Task: estimate the r2SCAN+rVV10 result for the reaction C6H9* + H2O → hexyne + OH* at a full inhibitor layer of 3-hexyne (bound by hexyne → C6H9* + ½ H2; 3.3 per nm²) on clean molybdenum (110) surface (1.54 nm² of surface per supercell).
Answer: dTS(H–C) of the bond formed in the reaction 1.49 Å, dTS(O–H) of the bond cleaved in the reaction 1.21 Å, C-Mo interatomic distance at the TS geometry (min. of 8 bonds broken in the reaction) 2.16 Å, longest carbon–molybdenum distance in the transition state among the 8 such bonds broken in the reaction 3.55 Å, TS imaginary frequency (lower bound) 1386 cm^-1 and zero-point vibrational energy (ZPVE) correction to the transition-state energy vs separated reactants -0.02 eV